Computed values

According to rev-vdW-DF2, CdO2Sn in Cm, #8 has a ⟨d⟩ from the Cd site to its 2 NNs of 2.239 Å.